Computed values

* LaSb(100) on top of HgI2(001): r2SCAN+rVV10 with HSE06 band edges (remark: this method failed a lab check: a barrier's change between two metals on one substrate) ΦBn 0.253 eV, ΦBp 1.52 eV